{"compound": "H26 Mg7 Sr6", "space_group": "C2/m", "method": "r2SCAN meta-GGA", "remark": "the crystal is unstable", "energy cost of H2 loss [eV per molecule]": 0.69}
{"compound": "H8 Mg3 Rb2", "space_group": "C2/m", "method": "r2SCAN meta-GGA", "remark": "the crystal is unstable", "energy cost of H2 loss [eV per molecule]": 0.41}
{"compound": "H5 K2 Ni1", "space_group": "P4/mmm", "method": "r2SCAN meta-GGA", "remark": "the crystal is unstable", "energy cost of H2 loss [eV per molecule]": 0.65}